At the DD-r²SCANH level, Be<sub>2</sub>P<sub>2</sub>O<sub>7</sub> (#31) shows a lowest direct band-to-band transition energy minus band gap in DD-r2SCANH of 0.16 eV.